cubic Li₂RhGa (space group F-43m), neutral lithium vacancy (VLi) (next to 4 Ga and 4 Li), 32-atom host supercell, chemical potentials taken from the elemental phases by PET-OMAD-S (machine-learned potential) → formation energy 1.06 eV
wurtzite InN (space group P6₃mc), tin replacing indium (SnIn), dopant: Sn, 25% by PBE → lattice constant a 3.605 Å, lattice constant c 5.790 Å, mean distance from the doped site to its 4 nearest neighbours 2.171 Å, change in volume per atom 2.011 %
cubic GeTe (space group Fm-3m) by PBEsol → calculated band gap 0.16 eV; vs observed: GeTe (amorphous): optical gap 0.5 eV (300 K, photon energy where absorption coefficient is 100 cm-1, optical absorption)
HfSiO4 (space group P-421m), (100) surface, 6.7 Å film by r²SCAN → ionization energy 8.16 eV